Formula, Symmetry, System, Theory, Remark, Result
In2GaSbAs2, P3m1, "uniaxially strained by +1.6% along [0001], zero transverse strain", DFT (PBEsol), -, mean nearest-neighbor separation 2.632 angstrom; distance from arsenic to the closest atom in its first coordination shell 2.591 angstrom; longest As bond length in the first coordination shell 2.672 angstrom
rhombohedral aluminum carbide, -, "biaxially strained by +3% in the (0001) plane, cell otherwise fixed", DFT (PBEsol), -, mean nearest-neighbor separation 1.995 angstrom; distance from carbon to the closest atom in its first coordination shell 1.930 angstrom; longest C bond length in the first coordination shell 2.222 angstrom
Zr6TiGeO16, C2, "biaxially strained by -3.6% in the (001) plane, cell otherwise fixed", r2SCAN meta-GGA, -, mean nearest-neighbor separation 1.932 angstrom; distance from oxygen to the closest atom in its first coordination shell 1.758 angstrom; longest O bond length in the first coordination shell 2.151 angstrom
NbRuB, P-62m, at the lattice parameters of NbFeB, DFT (PBE), -, mean nearest-neighbor separation 2.281 angstrom; Ru-site bond length averaged over the 12 nearest neighbours 2.497 angstrom
MoWS2Te2, -, sheet, DFT (PBEsol), -, mean nearest-neighbor separation 2.501 angstrom; distance between the outermost atomic planes 3.379 angstrom; lattice parameter along the a axis 3.313 angstrom; b-axis length 5.740 angstrom; W-site bond length averaged over the 3 nearest neighbours 2.408 angstrom
LiO4I, I41/a, -, DFT (PBE), doubtful, mean nearest-neighbor separation 1.843 angstrom; c-axis lattice parameter 16.16 angstrom
SiV2MoO10, -, "sheet, +3% uniaxial strain in its plane, at right angles to a shortest lattice vector", DFT (PBEsol), -, mean nearest-neighbor separation 1.668 angstrom; distance between the outermost atomic planes 5.961 angstrom; distance from silicon to the closest atom in its first coordination shell 1.662 angstrom; longest Si bond length in the first coordination shell 1.662 angstrom; in-plane lateral strain 0.360 %
MgSiSb2, P4/mmm, -, DFT (PBEsol), doubtful, mean nearest-neighbor separation 3.038 angstrom; lattice parameter along the a axis 3.636 angstrom; c-axis lattice parameter 6.665 angstrom
In2Ge2O5, P-3m1, at the lattice parameters of Sc2Ge2O5, rVV10, -, mean nearest-neighbor separation 2.246 angstrom; In-site bond length averaged over the 3 nearest neighbours 2.080 angstrom
TaPtSe4, P2/m, at the lattice parameters of TaPtS4, PBE+D3(BJ), -, mean nearest-neighbor separation 2.531 angstrom; Se-site bond length averaged over the 3 nearest neighbours 2.545 angstrom
Sn3S2Se, P-3m1, at the lattice parameters of Pb3S2Se, r2SCAN meta-GGA, -, mean nearest-neighbor separation 3.008 angstrom; Sn-site bond length averaged over the 6 nearest neighbours 3.021 angstrom
Ta3Nb3C2N4, Pm, "biaxially strained by -1.5% in the (010) plane, cell otherwise fixed", DFT (PBE), -, mean nearest-neighbor separation 2.080 angstrom; distance from tantalum to the closest atom in its first coordination shell 2.024 angstrom; longest Ta bond length in the first coordination shell 2.176 angstrom